formula & space group & case & theory & remark & mean electron effective mass [electron masses] \\
\hline
triclinic AlScGa$_4$In$_2$Se$_{12}$ & P1 & +1.5% biaxial strain in the (010) plane, other dimensions held & PBEsol & - & 0.18 \\
orthorhombic BiAuF$_4$ & Cmmm & - & revTPSS & - & 0.66 \\
calcite-type GaBO3 & R-3c & -0.5% uniaxial strain along [1-100] & PBEsol & - & 0.58 \\
orthorhombic HfZrO$_4$ & Pmmn & - & revTPSS & - & 0.92 \\
HfGeO4 & P21/c & - & revPBE & - & 0.41 \\
orthorhombic AlB$_3$N$_4$ & Pmm2 & at 2 GPa & GFN1-xTB (tight binding) & - & 1.23 \\
monoclinic AlGa$_3$In$_2$N$_6$ & Cm & +1.5% biaxial strain in the (100) plane, other dimensions held & PBEsol & - & 0.09 \\
CHfSiO6 & P1 & +3% biaxial strain in the (100) plane, other dimensions held & PBEsol & doubtful & 1.92 \\
tetragonal SnHfSr$_3$O$_7$ & I4mm & +2.25% biaxial strain in the (001) plane & PBEsol & - & 0.44 \\
rhombohedral TaLi$_7$O$_6$ & R3 & - & PBEsol & doubtful & 2.39 \\
CdInAlO4 & Imma & +4.5% biaxial strain in the (001) plane, other dimensions held & LDA & - & 0.16 \\
orthorhombic WGeO$_4$ & Pnna & - & r²SCAN & - & 1.96 \\